Task: estimate the HSE06 at r2SCAN's lattice result for N on Si's site in diamond cubic Si [Fd-3m] (charge 0, C3v symmetry, local vibrational mode: the only one, 2-fold degenerate).
Answer: harmonic mode frequency ω (64-site supercell, Brillouin zone sampled at one point) 673 cm⁻¹

Q: What does PBEsol give for the band of the antisymmetric Hf-Cl stretch of Cl bonded to Hf (the lower in wavenumber of 2 such; one mode per cell) at the reacting site after the step Hf-O-H* + HfCl4 → Hf-O-HfCl3* + HCl (earlier: HfCl4 binds at O-H and loses Cl as HCl, then H2O replaces the grafted group's Cl with OH, releasing HCl (three times)) on α-cristobalite SiO2(101) with 4.9 single silanols per nm² (1.6 nm² cell) (remark: such values missed their lab check in r2SCAN+rVV10; the product may have lower forms; less sure, as it couples to atoms that were held)?
A: The harmonic wavenumber is 306 cm⁻¹.